Calculated properties

Calculations on the point defect $\mathrm{S_{N}}$ in UNCl (uranium nitride chloride) (P4/nmm) (1 of 8 replaced) with GGA-PBEsol (remark: doubtful) yield a mean density of states in a window of roughly ±0.4 eV centred on E$_F$ of 1.625 states/eV per atom and a spin polarisation in the vicinity of the Fermi level of 94.54 %.
With vdW-DF, we obtain for the point defect $\mathrm{Pb_{Bi}}$ in Bi1 Ca2 O6 Sb1 (R3) (1 of 4 replaced) a calculated widest band gap in the vicinity of the Fermi level of 1.821 eV and a calculated electronic gap between occupied and empty levels of 0.140 eV.
Calculations on Si substituting for Ge (site 1 of 3) in BaGe2 (Pnma) (1 in 32) with r2SCAN meta-GGA yield a substitutional energy of 0.30 eV.
Calculations on Cs1 K1 Li2 Se4 Ti1 (P2) with GGA-PBEsol yield an E$_{onset}$ (α = 10 μm⁻¹) of 2.497 eV, a reflectance at 589 nm of 22.21 %, a 589 nm refractive index of 2.781, an imaginary refractive index (589 nm) of 0.057, a 193 nm refractive index of 1.941 and an imaginary refractive index (193 nm) of 1.425.